Computed values

Task: estimate the DFT (PBEsol) result for a two-dimensional (2D) nanosheet of Mo4S6TeSe (+3% biaxial strain in its plane) (remark: doubtful).
Answer: electron affinity 4.8 eV

Task: estimate the PET-OMat-S (machine-learned potential) result for Al2InGa3N6 (P31m).
Answer: elastic constant C44 91.08 GPa, Poisson's ratio (Hill average) 0.242, Vickers hardness (empirical estimate) 15.60 GPa, longitudinal speed of sound in a polycrystal 7.539 km/s, transverse speed of sound in a polycrystal 4.396 km/s and elastic Debye temperature 634.8 K

Q: What does DFT-LDA give for Al2PAs (P3m1) (+3.6% shear strain between [1-100] and [0001]) (remark: doubtful)?
A: The electron effective mass is 0.31 electron masses.

Task: estimate the DFT (PBEsol) result for NbRu3Al2 (Cmmm) (+3.6% uniaxial strain along [001], other dimensions held).
Answer: density of states within about 0.2 eV of the Fermi level 0.409 states/eV per atom, energy relative to the unstrained cell 20.22 meV/atom and uniaxial stress, positive in tension 12.62 GPa

Q: What does DFT-LDA give for Y4Bi3Sb (Pm-3m) (+1.5% shear strain between [110] and [001])?
A: The energy relative to the unstrained cell is -0.042 meV/atom and the shear stress is 0.116 GPa.

Task: estimate the PBE+D3(BJ) result for Se (P3_121) (+1.2% biaxial strain in the (0001) plane).
Answer: lowest optical phonon at the zone centre (negative if imaginary) 124.5 cm⁻¹

Q: What does DFT (PBEsol) give for AlGaAs2 (P3m1) (on the lattice of AlGaP2)?
A: The hole mass (harmonic mean over directions) is 0.238 m_e.

Q: What does RPBE give for Ga3ScO6 (Cm)?
A: The volume is 11 Å³ per atom.

Q: What does PET-OMat-S (machine-learned potential) give for HfSnO4 (Cmmm) (+1% uniaxial strain along [001])?
A: The volume is 13 Å³ per atom.

Task: estimate the rSCAN result for GaBPSb (Pmm2).
Answer: density of states within about 0.2 eV of the Fermi level 0.361 states/eV per atom and mean Fermi velocity 7.202 10⁵ m/s

Task: estimate the RPBE result for γ′-Fe4C (-1.5% uniaxial strain along [111]).
Answer: density of states within about 0.2 eV of the Fermi level 1.061 states/eV per atom, spin polarisation near the Fermi level -68.77 % and largest spin moment on one atom 3.056 μB

Task: estimate the DFT-LDA result for a two-dimensional (2D) nanosheet of MoReS4 (+3% biaxial strain in its plane).
Answer: density of states within about 0.2 eV of the Fermi level 0.761 states/eV per atom

Q: What does DFT (PBEsol) give for Mg2Mn3AlSe8 (R-3m)?
A: The lattice constant a is 7.563 Å, the lattice constant c is 18.56 Å, the density is 4.727 g/cm³, the mean distance to the nearest neighbour is 2.543 Å, the shortest distance from Mn to its first shell of neighbours is 2.550 Å and the longest distance from Mn to its first shell of neighbours is 2.556 Å.

Task: estimate the DFT (PBEsol) result for NbW3Si8 (Immm).
Answer: calculated band gap 0.0 eV

Q: What does DFT (PBE) give for La2YLuO6 (P3m1) (P3m1 order with 10% unlike pairs)?
A: The calculated band gap is 3.6 eV.

Q: What does HSE06@PBE give for a sheet of HgPSe2S?
A: The calculated band gap is 2.3 eV.